Calculated properties

We ran rMS-RPBEl on Sr2AuAs in R-3m and found that its formation energy from the elements is -0.90 eV per atom.

We ran PET-OMat-S (machine-learned potential) on TiAuZnAl in Pmmm and found that its formation energy from the elements is -0.40 eV per atom.

When GeCu in P63/mmc is calculated with optB88-vdW, the formation energy from the elements is 0.14 eV per atom.

When CaCuSiGe2 in I4mm is calculated with DFT (r2SCAN), the formation energy from the elements is -0.28 eV per atom.

We ran hybrid DFT (HSE06) on MgGeS3 in R-3 and found that its formation energy from the elements is -0.70 eV per atom.

When Fr2MoAgBr6 in Fm-3m is calculated with hybrid DFT (HSE06), the formation energy from the elements is -1.24 eV per atom.

We ran SevenNet-l3i5 (machine-learned potential) on Cd3Mg2STe4 in R3m and found that its formation energy from the elements is -0.67 eV per atom.

When SnPb2S2Te in P3m1 is calculated with PET-MAD-S 1.6 (machine-learned potential), the formation energy from the elements is -0.54 eV per atom.